Calculated properties

CoAl7Ru8O32 (No. 2) was studied in r2SCAN meta-GGA, where its mass density equals 5.55 g cm⁻³, its formation energy with respect to competing phases equals 12 meV per atom and its cohesive energy E_c equals 5.44 eV per atom.

Within r2SCAN meta-GGA, Ca4Sb2Te (No. 122) is found to have a mass density of 4.14 g cm⁻³, a formation energy with respect to competing phases of -15 meV per atom and a cohesive energy E_c of 3.68 eV per atom.

K3MnO3 (No. 14) was studied in r2SCAN+U, where its mass density equals 2.89 g cm⁻³ and its formation energy with respect to competing phases equals -44 meV per atom.

Fe8PdGa7Te8O48 (No. 5) was studied in HSE06 hybrid DFT, where its mass density equals 6.17 g cm⁻³ and its formation energy with respect to competing phases equals 79 meV per atom.

NaLiZnP2O7 (No. 14) was studied in r2SCAN meta-GGA, where its mass density equals 3.03 g cm⁻³, its formation energy with respect to competing phases equals -3 meV per atom and its cohesive energy E_c equals 4.93 eV per atom.

Within r2SCAN+rVV10, BiCuPtS3 (P212121) is found to have a mass density of 7.87 g cm⁻³, a formation energy with respect to competing phases of -50 meV per atom and a cohesive energy E_c of 4.12 eV per atom.

Within r2SCAN+U, KFePO4 (No. 14) is found to have a mass density of 3.06 g cm⁻³ and a formation energy with respect to competing phases of -30 meV per atom.

In2TeSe4 (No. 87) was studied in r2SCAN+rVV10, where its mass density equals 5.61 g cm⁻³, its formation energy with respect to competing phases equals -2 meV per atom and its cohesive energy E_c equals 3.15 eV per atom.

Within r2SCAN+U, Na32Mn7HfO32 (P1) is found to have a mass density of 3.09 g cm⁻³ and a formation energy with respect to competing phases of 32 meV per atom.

Ra2Sn (No. 62) was studied in r2SCAN meta-GGA, where its mass density equals 6.48 g cm⁻³, its formation energy with respect to competing phases equals -54 meV per atom and its cohesive energy E_c equals 2.67 eV per atom.

AgHg2 (No. 140) was studied in DFT (PBEsol), where its mass density equals 13.29 g cm⁻³, its formation energy with respect to competing phases equals 34 meV per atom and its density of states at the Fermi level equals 0.34 per eV per atom.

Within r2SCAN+rVV10, HoInSn (Cmcm) is found to have a mass density of 8.79 g cm⁻³, a formation energy with respect to competing phases of 44 meV per atom and a density of states at the Fermi level of 0.51 per eV per atom.

Within r2SCANh, AuBi2 (Pa-3) is found to have a mass density of 12.15 g cm⁻³ and a formation energy with respect to competing phases of 10 meV per atom.

Within r2SCAN meta-GGA, Nd4Mg3Co2 (No. 10) is found to have a mass density of 5.45 g cm⁻³, a formation energy with respect to competing phases of 35 meV per atom and a density of states at the Fermi level of 0.82 per eV per atom.

YInTe3 (Cmc21) was studied in r2SCAN+rVV10, where its mass density equals 5.41 g cm⁻³, its formation energy with respect to competing phases equals 25 meV per atom and its cohesive energy E_c equals 3.93 eV per atom.

Li4Mn3Ti5O16 (No. 4) was studied in r2SCAN+U, where its mass density equals 3.84 g cm⁻³ and its formation energy with respect to competing phases equals 5 meV per atom.